[PET-OMat-S (machine-learned potential)] ZrTi6C2N5 (space group #8): shear modulus (VRH average) = 165.3 GPa, modulus of elasticity (Hill average) = 406.7 GPa, Hill-averaged Poisson ratio = 0.230, speed of sound (longitudinal, polycrystalline) = 9.270 km/s, transverse sound velocity vt of the polycrystalline aggregate = 5.489 km/s, Debye temperature ΘD from the average sound velocity = 834.2 K
[PBEsol] Ba2EuSb2 (space group #164): shear modulus (VRH average) = 11.63 GPa, modulus of elasticity (Hill average) = 30.76 GPa, c11 = 44.25 GPa, c12 = 25.06 GPa, c13 = 18.49 GPa, c33 = 46.49 GPa